First-principles data

At the DFT-r2SCAN level, the neutral Sc_Sn defect in Sc₃Pt₂Sn₃ (space group #157) (calculated in a cell of 24 atoms) shows a mean outward shift of the defect site's first shell of neighbours of -0.025 Å and a largest shift of a host atom of 0.283 Å.

According to DFT-PBEsol, CsK₂Br₃ (space group #71) has a volume of 39.2 Å³/atom.

At the DFT-PBEsol level, La3Co3Bi (space group P63/m) shows a lowest optical phonon at the zone centre (negative if imaginary) of -56.90 cm⁻¹.

According to MACE-MPA-0 (machine-learned potential), the (100) face of LaRuAsO (space group #129) (thickness t = 6.1 Å) has a surface energy of 1.29 J/m2.